Computed values

Compound & Case & Method & Remark & Result \\
\hline
the reaction Al(N(CH3)2)3Cl* → Al(N(CH3)2)3* + Cl* on Al/Cu-terminated θ-CuAl2(101) & - & rev-vdW-DF2 & this method missed its lab check; the surface itself rearranges & activation barrier from the adsorbed reactant 0.82 eV \\
surface reaction Al(CH3CH(CH2)CH3)Cl2(ads) → AlCl2(ads) + CH3CH(CH2)CH3(ads) on the Al termination of Ni2Al3(10-11) & - & optB88-vdW//rev-vdW-DF2 & the same calculation in rev-vdW-DF2 missed its lab check & activation barrier from the adsorbed reactant 1.10 eV; energy of the transition state relative to the gas-phase reactant -1.53 eV \\
bond-breaking step CH$_{3}$OH* → CH$_{2}$OH* + hydrogen adatom on iridium (111) with a preadsorbed CO density of 7.8 nm⁻² & 1.03 nm² cell & rev-vdW-DF2 & this method missed its lab check on clean surfaces' barriers; the layer rearranges into a higher form than its reference, and a lower one may exist & activation barrier from the adsorbed reactant 1.00 eV; reverse activation barrier from the separately adsorbed products 0.99 eV; energy of the transition state relative to the gas-phase reactant 0.59 eV; energy of the transition state less that on the clean surface, both relative to the gas 0.58 eV \\
the reaction SiH4* → SiH3* + H* on Mo(321) precovered with 5.4 Si per nm² & 1.11 nm² cell & r2SCAN+rVV10//rev-vdW-DF2 & the same calculation in rev-vdW-DF2 missed its lab check on clean surfaces' barriers; an adsorbed state may be short-lived; it may split as it lands & activation barrier from the adsorbed reactant 0.01 eV \\
the reaction Al(CH3CH(CH2)CH3)2(Cp)* → Al(CH3CH(CH2)CH3)2* + (Cp)* on Al-terminated NiAl(100) & - & rev-vdW-DF2 & this method missed its lab check; a bond is so stretched that an adsorbate may be little more than its pieces; an adsorbate's ring lies on the surface, and has nearly left its metal; the barrier may be far too high, as the path may not begin at the reactant's lowest pose; the path may not begin at the reactant's pose & activation barrier from the adsorbed reactant 1.31 eV \\
bond-breaking step CH$_{3}$OH* → CH$_{2}$OH* + hydrogen adatom on ruthenium (0001) with a preadsorbed CO density of 5.9 nm⁻² & 1.02 nm² cell & RPBE//rev-vdW-DF2 & - & activation barrier from the adsorbed reactant 1.02 eV; reverse activation barrier from the separately adsorbed products 0.69 eV; energy of the transition state less that on the clean surface, both relative to the gas 0.20 eV \\
the reaction Cu(hfac)(vtms)* → Cu(hfac)* + vtms* on Cu(111) & hfac: hexafluoroacetylacetonate, vtms: vinyltrimethylsilane, SiC5H12 & RPBE//rev-vdW-DF2 & only an estimate, as no saddle converged; the reactant is unbound in this method, so this means little & activation barrier from the adsorbed reactant 1.38 eV \\
the reaction CH3N* → CH2N* + H* on Al/Cu-terminated η2-CuAl(001) (axes b < c < a) & - & RPBE//rev-vdW-DF2 & - & activation barrier from the adsorbed reactant 0.45 eV \\
dissociation of adsorbed Al(C$_{2}$H$_{5}$)Cl into adsorbed Al(C$_{2}$H$_{5}$) and Cl on the Al/Ru-terminated RuAl(110) surface & - & r2SCAN+rVV10//rev-vdW-DF2 & the same calculation in rev-vdW-DF2 missed its lab check; the slab's lower magnetic state isn't used & activation barrier from the adsorbed reactant 0.14 eV \\
reaction TiCpCl3* → Ti(cyclo[CCHCHCHCH])Cl3* + H* on Si/Ti-terminated C54-TiSi2(131) (axes a < b < c) & - & r2SCAN+rVV10//rev-vdW-DF2 & the same calculation in rev-vdW-DF2 missed its lab check; the barrier may be too low, as DFT didn't follow the whole path; a much lower path may exist; it probably has a faster way to split & activation barrier from the adsorbed reactant 1.66 eV; energy of the transition state relative to the gas-phase reactant -1.25 eV \\
reaction MoHCp2* → MoCp2* + H* on Si-terminated hexagonal MoSi2(10-11) & - & RPBE//rev-vdW-DF2 & the surface itself rearranges & activation barrier from the adsorbed reactant 0.33 eV \\
reaction Rh(acac)(cod)* → Rh(cod)* + acac* on Rh(211) precovered with 5.6 CH3 per nm² & 1.78 nm² cell, acac: acetylacetonate, cod: 1,5-cyclooctadiene & optB88-vdW//rev-vdW-DF2 & the same calculation in rev-vdW-DF2 missed its lab check on clean surfaces' barriers; the barrier may be too high, as the path starts above the reactants' lowest state; DFT didn't follow the whole path & activation barrier from the adsorbed reactant 0.22 eV; energy of the transition state relative to the gas-phase reactant -0.89 eV \\
Al(CH$_{3}$)$_{2}$Cl(ad) → Al(CH$_{3}$)$_{2}$(ad) + Cl(ad) on Al/Rh-terminated RhAl(110) precovered with 15.8 × 10¹⁴ Rh atoms/cm² & 1.01 nm² cell & RPBE//rev-vdW-DF2 & an adsorbed state may be short-lived; it may split as it lands & activation barrier from the adsorbed reactant 0.16 eV \\
dissociation of adsorbed SiCl$_{2}$F into adsorbed SiClF and Cl on the Co/Si-terminated CoSi$_{2}$(110) surface & - & rev-vdW-DF2 & this method missed its lab check & activation barrier from the adsorbed reactant 0.15 eV \\
CHCHCHCHCCHCH* dissociation to CHCHCCHCHCHC* and H* on NiSi(010) with mixed Ni/Si termination (indexed with b < a < c) & - & RPBE//rev-vdW-DF2 & - & activation barrier from the adsorbed reactant 1.03 eV \\